First-principles data

NH/TiN(111) (1 ML, adsorbed at the next-layer N sites), reaction Ru(tmm)(CO)3 → Ru(tmm)(CO)2* + CO (Ru(tmm)(CO)3 = tricarbonyl(trimethylenemethane)ruthenium), simulation cell cross-section 0.93 nm² / optB88-vdW//r2SCAN+rVV10 (remark: r2SCAN+rVV10 missed its lab check on barriers) / activation barrier (from the adsorbed state): 1.56 eV / transition-state energy (relative to the separated reactants): 0.98 eV
amorphous SiO2 with 4.1 OH per nm², tricarbonyl(trimethylenemethane)ruthenium adsorbed on a full inhibitor layer of octylphosphonic acid (bound by OctPO3H2 + OH* → PC8H18O3* + H2O; 4.1 per nm²), 1.45 nm² cell / r2SCAN+rVV10 (remark: not checked against measurements; one patch of a glass that a learned potential made; the slab has a lower form) / molecular adsorption energy (negative if bound): -0.59 eV